DFT results

Formula & Case & Functional & Bader atomic charge q(Ta) in the electronic ground state [e] & Bader charge of Ta with the core hole (hole charge included) [e] \\
\hline
Ta(110) (clean surface) & surface Ta atom (bonded to 10 Ta, and to O of the adsorbate; level with the adsorbate-free surface's top heavy atom; one of 2 alike) beside intact adsorbed HCOOH, surface coverage 0.81 nm⁻² & r2SCAN on r2SCAN+rVV10 geometries & 0.24 & -0.45 \\